First-principles data

Ac₃Os (space group Fddd); r2SCAN; decomposition energy (negative if stable) -3 meV/atom; total DOS at the Fermi energy 0.81 per eV per atom
Mg₂Ni₉Ge₈ (space group P-31m); r2SCAN; decomposition energy (negative if stable) 34 meV/atom; total DOS at the Fermi energy 0.28 per eV per atom
cinnabar-type mercury(II) telluride; r2SCAN; decomposition energy (negative if stable) 35 meV/atom
chalcopyrite copper aluminium ditelluride; r2SCAN; decomposition energy (negative if stable) -35 meV/atom
Ag₃Pb₂Sn₃P₆ (space group I-43m); r2SCAN (remark: with spin-orbit coupling); decomposition energy (negative if stable) 45 meV/atom
YScTe2Se2 (space group P21/c); r2SCAN; decomposition energy (negative if stable) 79 meV/atom
Th₂InN (space group P4/nmm); r2SCAN; decomposition energy (negative if stable) 80 meV/atom; total DOS at the Fermi energy 0.45 per eV per atom
copper monoxide (space group P-1); r²SCAN+U; decomposition energy (negative if stable) 31 meV/atom
Ta₆WMnFe₈Sb₈ (space group F-43m); r2SCAN; decomposition energy (negative if stable) 69 meV/atom; total DOS at the Fermi energy 0.39 per eV per atom
metaboric acid (space group P1); r2SCAN; decomposition energy (negative if stable) 57 meV/atom
AuSbTe (space group C2/c); r²SCAN+rVV10; decomposition energy (negative if stable) -37 meV/atom
FeSeS (space group Pmn2₁); r²SCAN+rVV10; decomposition energy (negative if stable) 21 meV/atom
SrHg₃Ti₄O₁₂ (space group R-3); r2SCAN; decomposition energy (negative if stable) 34 meV/atom
PrBiHf₂O₇ (space group P2₁); r2SCAN (remark: with spin-orbit coupling); decomposition energy (negative if stable) 31 meV/atom
BaPb₁₄Ti₁₆SnO₄₈ (space group P4mm); r2SCAN; decomposition energy (negative if stable) 10 meV/atom
CuPd₃O₄ (space group Pmna); r²SCAN+U; decomposition energy (negative if stable) 2 meV/atom